DFT results

[r²SCAN+rVV10] Sb₄TeSe₅ (301̄) surface (space group P2₁/m, #11): surface energy = 0.28 J/m²
[r2SCAN] scandium tungsten boride (ScWB₄) (space group Cmmm, #65), (131) slab: surface energy = 2.43 J/m²